Calculated properties

| Crystal | Symmetry | System | Method | Remark | Result |
|---|---|---|---|---|---|
| Ga2Ge2O7 | Fd-3m | - | r²SCAN+D3(BJ) | - | relative permittivity εr (electronic contribution, averaged over directions) 4.383; static refractive index n(0) averaged over directions 2.093; birefringence Δn (ne − no) 0.000 |
| lanthanum yttrium oxide | P-6m2 | - | GGA-PBEsol | - | relative permittivity εr (electronic contribution, averaged over directions) 3.658; static refractive index n(0) averaged over directions 1.913; birefringence Δn (ne − no) 0.252 |
| LaY3Pd4O10 | Pm | +1.2% biaxial strain in the (001) plane | GGA-PBEsol | doubtful | relative permittivity εr (electronic contribution, averaged over directions) 7.540; static refractive index n(0) averaged over directions 2.746 |
| AsTaO4 | I41/a | - | r²SCAN+D3(BJ) | - | relative permittivity εr (electronic contribution, averaged over directions) 7.484; static refractive index n(0) averaged over directions 2.736; birefringence Δn (ne − no) -0.316 |